Calculated properties

crystal & symmetry & case & functional & remark & result \\
\hline
Zr5CN4 & Immm & (010) surface, 6.9 Å film & hybrid DFT (HSE06) & - & calculated VBM–CBM gap 0.00 eV \\
GaPt₃ & I4/mcm, #140 & (101) face, 9.0 Å slab & DFT (PBEsol) & - & D(E) averaged from about 0.2 eV below to about 0.2 eV above EF 0.740 states/eV per atom \\
MoW₃S₄Te₄ & - & point defect Se_S (site 2 of 2) in a sheet, substitution level 1/12 & BEEF-vdW & - & EA 4.06 eV \\
Pt2NiGe4 & R-3m & (11-20) surface, 7.8 Å film & DFT (r2SCAN) & - & mean NN distance 2.404 Å; slab thickness d between the centres of the outermost atoms 6.394 Å; closest atom–atom distance 2.305 Å \\
LiO & P42/mnm & neutral Li vacancy, 32-atom cell, Li-rich & r2SCAN+D3(BJ) & - & formation enthalpy 4.21 eV \\
stannite-type SnHgCu₂Te₄ & - & point defect Pd_Cu, substitution level 1/8 & AM05 & - & calculated gap between the highest occupied and lowest unoccupied levels 0.000 eV \\
Co₂TiZr₃Ge₂ & Pm, #6 & - & PET-OMat-S (machine-learned potential) & - & volume per atom 17.1 Å3/atom \\
double perovskite TiNiLa₂O₆ & - & (010) face, 11.1 Å slab & r2SCAN+rVV10 & - & VBM depth below vacuum 5.44 eV \\
K2VCl3F & Immm & (010) surface, 7.3 Å film & hybrid DFT (HSE06) & not the ground state & VBM depth below vacuum 4.20 eV \\
ZnSc₆Te₂ & P6̄2m, #189 & (101̄0) face, 13.3 Å slab & DFT (r2SCAN) & - & mean NN distance 2.866 Å; slab thickness d between the centres of the outermost atoms 11.39 Å; closest atom–atom distance 2.712 Å \\
NiTiP & Pnma, #62 & (001) face, 10.3 Å slab & WC & - & D(E) averaged from about 0.2 eV below to about 0.2 eV above EF 0.912 states/eV per atom \\
Au4CuGa2 & Pbam & - & HSEsol & - & D(E) averaged from about 0.4 eV below to about 0.4 eV above EF 0.253 states/eV per atom \\
MgCaLiNaBr₆ & R3, #146 & - & DFT (r2SCAN) & - & calculated VBM–CBM gap 5.12 eV \\
Ru₅Cr₈ & R3̄m, #166 & (101̄1) face, 7.9 Å slab & DFT (r2SCAN) & - & surface energy 3.12 J/m^2 \\
MgAl2SnO6 & R3 & - & DFT (r2SCAN) & - & elastic stiffness constant C44 110.6 GPa; Hill-averaged Poisson ratio 0.255; longitudinal sound speed in the polycrystalline material 8.535 km/s; isotropic aggregate VS 4.894 km/s; θD^el 759.0 K \\
VS & P-6m2 & (11-20) surface, 6.2 Å film & DFT (LDA) & - & net magnetization 0.40 μB per atom \\
Nb₅S₂ & I4/mmm, #139 & (110) face, 9.5 Å slab & r2SCAN+rVV10 & - & workfunction 4.14 eV \\
GaNb₄C₂P & P6̄m2, #187 & point defect Li_Ga, substitution level 1/4 & hybrid DFT (HSE06) & - & D(E) averaged from about 0.4 eV below to about 0.4 eV above EF 0.284 states/eV per atom \\
ScNaS₂ & R3̄m, #166 & - & hybrid DFT (HSE06) & - & calculated maximum gap around the Fermi energy 2.740 eV; calculated gap between the highest occupied and lowest unoccupied levels 2.740 eV \\
InGeTe3 & P-31m & - & r2SCAN+rVV10 & - & ρ 5.918 g/cm³; mean NN distance 2.632 Å; lattice parameter a 7.152 Å; unit cell dimension c 7.224 Å; average nearest-neighbor distance around Ge (CN = 4) 2.536 Å \\
SnTi₂ & P6₃/mmc, #194 & point defect Mg_Sn, substitution level 1/12 & DFT (r2SCAN) & - & D(E) averaged from about 0.4 eV below to about 0.4 eV above EF 0.825 states/eV per atom \\
InGaS2Se & Cmc21 & - & rVV10 & - & E_form -0.66 eV per atom \\
BiSnAuPd & P3m1, #156 & - & DFT (PBEsol) & - & volume per atom 22.4 Å3/atom \\
GaIn₈Pt₃ & Pm3̄m, #221 & (111) face, 3.7 Å slab & r2SCAN+SOC & - & workfunction 4.15 eV \\